Simulation summary

Q: What does BEEF-vdW on rev-vdW-DF2 geometries give for an ordered monolayer of the phosphonic acid C6H2F5O3P (R-PO(OH)2 → RPO3H* + ½ H2, R = pentafluorophenyl) on clean ruthenium (0001) surface (molecules packed at 3.97 per nm², 2 to a cell) (remark: this kind of calculation missed its lab check; such changes were mostly too negative)?
A: The WF shift vs. uncoated substrate is -0.51 eV.

Task: estimate the rev-vdW-DF2 result for an ordered monolayer of the amine C8H19N (R-NH2 → RNH2*, R = octyl) on bare AlN(10-10) (2.59 molecules per nm², 2 per cell) (remark: this kind of calculation missed its lab check; such changes were mostly too negative; protons moved, so the layer isn't quite the equation's product).
Answer: Φ_coated − Φ_uncoated (step in E_vac at zero band bending) -0.95 eV